First-principles data

anatase-type stannic oxide by HSE06@PBE → theoretical band gap Eg 3.22 eV; vs measured: SnO2 (rutile, P42/mnm): band gap 3.7 eV (0 K)
trigonal HgCd2STe2 (space group P3m1, no. 156) by PET-OMat-S (machine-learned potential) (remark: without LO-TO splitting) → highest optical phonon frequency at Γ 243 cm^-1
orthorhombic K2CuAs (space group Cmcm, no. 63), at 1.5 GPa by PBEsol → harmonic average of the effective mass of holes over crystal directions 2.068 m_0
orthorhombic MgCoO2 (space group Pmmm, no. 47) by PBE → atomic volume 9.5 Å3/atom
tetragonal YSc2InN4 (space group I-4m2, no. 119), +2.4% biaxial strain in the (110) plane, other dimensions held by mBJ → theoretical band gap Eg 1.55 eV
hexagonal AuPd4In3 (space group P-6m2, no. 187) by PET-OMat-S (machine-learned potential) → atomic volume 19.4 Å3/atom
PbS (space group F-43m) by PBEsol (remark: doubtful: the cell is unstable against strain in DFT) → C11 40.72 GPa, C12 38.42 GPa, C44 -7.50 GPa
trigonal lanthanum yttrium oxide (space group P3m1, no. 156), +3% biaxial strain in the (0001) plane, other dimensions held by PBEsol (remark: without LO-TO splitting) → highest optical phonon frequency at Γ 480 cm^-1